According to DFT (r2SCAN), cesium zinc trifluoride (CsZnF3) [No. 194] (temperature: 300) has a largest eigenvalue of κ_lat (r2SCAN, phonon BTE, T = 300 K) of 5.06 W m-1 K-1, a lowest directional κ_L at 300 K (r2SCAN) of 0.79 W m-1 K-1, a ratio of the largest to the smallest principal lattice thermal conductivity at 300 K calculated with r2SCAN of 6.4, an average lattice thermal conductivity κ_L at 300 K without isotope scattering (Boltzmann transport equation, r2SCAN) of 2.29 W m-1 K-1, a mean fractional phonon linewidth at T = 300 K from r²SCAN Boltzmann transport calculations of 6.4 % and a phonon MFP at 50% of cumulative κ_L at 300 K from the Boltzmann transport equation with r2SCAN of 9.0 nm. According to DFT (r2SCAN), RbSrBiO3 [No. 143] has a largest eigenvalue of κ_lat (r2SCAN, phonon BTE, T = 300 K) of 1.92 W m-1 K-1, a phonon MFP at 50% of cumulative κ_L at 300 K from the Boltzmann transport equation with r2SCAN of 27.5 nm, an average lattice thermal conductivity κ_L at 300 K without isotope scattering (Boltzmann transport equation, r2SCAN) of 1.55 W m-1 K-1 and a four-phonon contribution to the total scattering rate of heat-carrying phonons at 300 K (BTE, r2SCAN) of 9 %. At the DFT (r2SCAN) level, FePS [P21/c] (temperature: 300) shows a largest eigenvalue of κ_lat (r2SCAN, phonon BTE, T = 300 K) of 56.67 W m-1 K-1, an average lattice thermal conductivity κ_L at 300 K without isotope scattering (Boltzmann transport equation, r2SCAN) of 56.73 W m-1 K-1, a four-phonon contribution to the total scattering rate of heat-carrying phonons at 300 K (BTE, r2SCAN) of 4 % and a phonon MFP at 50% of cumulative κ_L at 300 K from the Boltzmann transport equation with r2SCAN of 69.5 nm. According to DFT (r2SCAN), cobalt phosphosulfide (CoPS) [No. 198] (temperature: 300) has a largest eigenvalue of κ_lat (r2SCAN, phonon BTE, T = 300 K) of 51.38 W m-1 K-1, a minimum over directions of the lattice thermal conductivity κ_l at 300 K from r2SCAN Boltzmann transport of 51.38 W m-1 K-1, a ratio of maximum to minimum directional lattice thermal conductivity at 300 K from the Boltzmann transport equation with the r2SCAN functional of 1.00, an average lattice thermal conductivity κ_L at 300 K without isotope scattering (Boltzmann transport equation, r2SCAN) of 53.18 W m-1 K-1, a mean fractional phonon linewidth at T = 300 K from r²SCAN Boltzmann transport calculations of 0.1 % and a Wigner coherence term as a fraction of the total lattice thermal conductivity at 300 K (r2SCAN, Boltzmann transport) of 0.0 %.